rock-salt silicon carbide; non-SCC DFTB (tight binding); total-energy difference E − E_R3m: 894.7 meV/atom